Simulation summary

Compound  Space group  System  Method  Result
ferroselite (iron diselenide)  -  (120) slab, ISPIN = 1  DFT-r2SCAN  surface energy σ 1.00 J/m²
Ag2SiS3  Imm2  -  r2SCAN+rVV10  ΔE_f -0.41 eV per atom
rhombohedral bismuth fluoride (BiF3)  R-3c  -  DFT-HSE06  calculated band gap E_g 4.19 eV
triclinic Fe2CoAs2P4(20-3) slab  P-1  ISPIN = 1  DFT-r2SCAN  surface energy σ 1.43 J/m²
tetragonal RbTlIn2Se4  P4/nbm  temperature: 300  r2SCAN+rVV10  lattice contribution to the thermal conductivity at 300 K, maximized over direction (Boltzmann equation, r2SCAN functional) 1.13 W/mK; directionally averaged lattice thermal conductivity κ_l at 300 K for a monoisotopic composition (Peierls–Boltzmann equation, r2SCAN) 0.63 W/mK; fractional four-phonon contribution to the inverse lifetime of heat-carrying phonons at 300 K from Boltzmann transport theory at the r2SCAN level 24.0 %; Λ_50 at 300 K (phonon BTE, r2SCAN) 3.3 nm; lattice thermal conductivity κ_a at 300 K from r2SCAN BTE calculations 0.37 W/mK; component of the lattice thermal conductivity tensor along b at 300 K (DFT-r2SCAN, BTE) 0.37 W/mK
DyBi2O4I  P4/mmm  -  r2SCAN with the gap of HSE06, with independent particles  optical constant k of the film at 193 nm 2.09; thin-film refractive index (n) at λ = 193 nm 2.45
orthorhombic Y2TiO5  Pnma  temperature: 300  Boltzmann equation in PET-MAD, on a structure that the potential relaxed and DFT didn't  isotropic average of the lattice thermal conductivity κ_l at 300 K from MLP-based BTE calculations 6.75 W/mK; lattice thermal conductivity along the most conductive direction at 300 K from the Boltzmann transport equation with a machine-learned potential 9.92 W/mK; min. principal κ_L (300 K, BTE, MLIP) 4.19 W/mK; max/min LTC anisotropy at 300 K (MLIP-BTE) 2.37; Tr(κ_L)/3 of the isotope-pure crystal at 300 K from the phonon Boltzmann equation with an ML interatomic potential 6.75 W/mK; average phonon broadening relative to mode frequency at 300 K from the BTE with a machine-learning force field 2.00 %
cubic GdMnNi4  F-43m  -  DFT-r2SCAN  bulk modulus 145 GPa